DFT results

compound, symmetry, case, theory, remark, result
Al2GeS, "I-42d, no. 122", at a pressure of 6 GPa, r2SCAN meta-GGA, -, directionally averaged hole effective mass (harmonic mean) 0.534 m0; median of the energy distribution of optical transitions 4.445 eV
Au4Ba2BiCa2Sb3, "Cm, no. 8", -, PET-MAD-S 1.6 (machine-learned potential), -, cell volume per atom 28.7 Å³/atom
HRhS2, "Pmn21, no. 31", -, HLE16, -, average electron effective mass 0.30 m0
CoRh3Bi4P4, P1, "-3% biaxial strain in the (100) plane, other dimensions held", CHGNet 0.3.0 (machine-learned potential), -, elastic strain energy 22.87 meV/atom; average of the two in-plane principal stresses (tension taken as positive) -6.458 GPa
AuIrMnV, "Pmmm, no. 47", -, DFT-LDA, doubtful, bulk modulus 240 GPa
monoclinic tetrathiafulvalene (C6H4S4), -, -, DFT-LDA, -, calculated VBM–CBM gap 1.16 eV
GeMnS4, "C2/m, no. 12", -, r²SCAN+rVV10, -, net magnetization 0.49 μB per atom
MnMo7, "P4/mmm, no. 123", biaxially strained by +1.6% in the (100) plane, WC, -, net magnetization 0.17 μB per atom